DFT results

Ir_6/Gr, energetically best mounded or standing shape / r2SCAN+rVV10 / shortest Ir-Ir distance in the cluster: 2.37 Å / nearest-neighbor distance to a surface C atom: 2.24 Å / Bader charge transfer from the cluster to the support (positive when the cluster loses electrons): 0.55 e / μ_spin(cluster), Hirshfeld: 5.2 μ_B / E_adh, frozen free-cluster reference (positive = bound): 1.83 eV
a 2-atom Ir cluster on bare α-MoO3(010), lowest flat-lying form / r2SCAN+rVV10 / shortest Ir-Ir distance in the cluster: 2.52 Å / nearest-neighbor distance to a surface O atom: 1.96 Å / Bader charge transfer from the cluster to the support (positive when the cluster loses electrons): 1.09 e / μ_spin(cluster), Hirshfeld: 1.5 μ_B / E_adh, frozen free-cluster reference (positive = bound): 5.77 eV